Formula  Space group  System  Functional  Surface energy σ [J/m^2]
H3Lu  P-3c1, trigonal  (10-10)-oriented surface, top layer H, then LuH2  r2SCAN meta-GGA  1.20
Mo2Ni3O11Se  P-1, triclinic  (010)-oriented surface, top layer Ni3O8, then 2 Mo  r2SCAN+U  0.55
Cu3(AsO4)2  P-1  (001) surface, ending in 2 O over Cu  r2SCAN meta-GGA  0.57
P4V6Zr  P-6m2, hexagonal  (11-20)-oriented surface, top layer P, then 2 V  r2SCAN meta-GGA  2.11